Simulation summary

crystal, space group, system, theory, result
Sc3Pd2Al3Si, P31m, "neutral Sc vacancy, 54-atom cell", DFT-HSE06, density of states within about 0.4 eV of the Fermi level 0.313 states/eV per atom
tetragonal Rh9FeNb2, P4/mmm, -, DFT-PBEsol, density of states within about 0.4 eV of the Fermi level 0.792 states/eV per atom; spin polarisation near the Fermi level 9.42 %; largest spin moment on one atom 3.030 μB